crystal; symmetry; case; method; remark; result
Th₂FeS₅; C2/c; no spin; DFT-LDA; doubtful: it includes the strain energy of another functional's geometry; ΔE relative to the FM-initialized calculation -145.6 meV per Fe atom
ditantalum pentoxide; Cmmm; -2% biaxial strain in the (100) plane; GLLB-SC; doubtful; electron effective mass 0.52 m_e